indium aluminum oxide InAlO<sub>3</sub> in R3, #146, neutral hydrogen interstitial, 40-atom supercell, referenced to the pure elements / DFT-LDA (remark: doubtful: it includes the strain energy of another functional's geometry) / formation energy 0.7 eV
ruthenium palladium nickel germanide RuPd<sub>2</sub>NiGe<sub>2</sub> in P4<sub>2</sub>/nmc, #137, (100)-oriented surface, thickness t = 3.7 Å / HSE / work function 4.7 eV
platinum boride Pt<sub>2</sub>B in Fddd, #70 / HSE (remark: doubtful: it includes the strain energy of another functional's geometry) / formation energy -0.3 eV per atom
ZrTi<sub>2</sub>Ir<sub>2</sub>RhIn<sub>3</sub> in Amm2, #38 / GGA-PBEsol (remark: doubtful: the average over energy may be far from the value at the Fermi level itself, and can even change the other way) / density of states within about 0.4 eV of the Fermi level 0.583 states/eV per atom